At the RPBE//r2SCAN+rVV10 level, the etch step *Hf + *NH2 + HF(g) + H2O(g) → *Hf-F + H2O(g) + NH3(g) (HF turning NH2 into NH3, with H2O as the proton's relay) on aminated m-HfO2(001) with 3.8 bridging NH2 and 3.8 bridging OH per nm² (periodic surface cell, 1.06 nm² in area) (remark: not checked against measurements; a better way to the gas may need less; the surface is metastable, as it has a lower form) shows an overall activation energy with desorption included, taken as the largest climb from any state to a later one of 0.57 eV.

According to HSE06-D3(BJ)//r2SCAN+rVV10, the etch step (*O)SiF3 + HCl(g) + H2O(g) → *OH + H2O(g) + SiClF3(g) (HCl breaking the last Si-O back bond, with H2O as the proton's relay; once the site has reacted with 1 HF) on geminal-silanol-terminated α-quartz SiO2(0001) (9.7 OH nm⁻²) (simulation box with 1.44 nm² in-plane area) (remark: r2SCAN+rVV10 missed its lab check on barriers; a better way to the gas may need less; a proton is already shared or passed in the adsorbed state) has an effective barrier (largest energy rise from an earlier to a later state along the pathway, including desorption) of 1.67 eV.

According to HSE06-D3(BJ)//r2SCAN+rVV10, the etch step (*Si)SiH3 + H(g) → *Si• + SiH4(g) (H• breaking the last Si-Si back bond; once the site has reacted with 2 H2) on Si(100)-(2×1) passivated with one H per dimer atom (two per dimer) (periodic surface cell, 1.18 nm² in area) (remark: this method missed its lab check on barriers; no saddle was found; semilocal DFT tends to lower or remove radicals' barriers) has an overall activation energy with desorption included, taken as the largest climb from any state to a later one of 0.36 eV.

According to rev-vdW-DF2, near-surface diffusion of atomic N into the Rh(100) slab (1.7 N/nm², most stable site at depth ≤ 2.15 Å → most stable site at 2.15–4.3 Å depth) has an overall ΔE‡ (no ZPE correction) of 1.96 eV, a zero-point energy (ZPE) contribution to the activation barrier of -0.02 eV and a kinetic prefactor (300 °C) of 7.3e+12 s⁻¹.

At the r2SCAN+rVV10 on rescaled rev-vdW-DF2 geometries level, out-diffusion of hydrogen at the stepped (10-15) surface of ruthenium (absorbed H (up to 2.15 Å deep) to adsorbed, each in its lowest-energy site, 1.0 atoms/nm²) shows an overall ΔE‡ (no ZPE correction) of 0.26 eV.